{"compound": "Rh4SbAs3Se4", "space_group": "R3", "method": "r2SCAN", "hole eff. mass (directional harmonic avg.) [mₑ]": 0.361, "highest Γ-point phonon frequency of the simulation cell [cm⁻¹]": 276.0, "ΔH_mix relative to RhSbSe (P213) and RhAsSe (P213) [meV/atom]": 20.68}
{"compound": "Zn5Hg2S6Se", "space_group": "Imm2", "method": "HSE06", "ρ [g/cm^3]": 5.391, "mean nearest-neighbour (NN) spacing [Å]": 2.409, "cell length a [Å]": 3.937, "lattice parameter b [Å]": 3.949, "length of lattice vector c [Å]": 39.60, "⟨d_NN⟩ (Zn site, 4-fold coordination) [Å]": 2.375}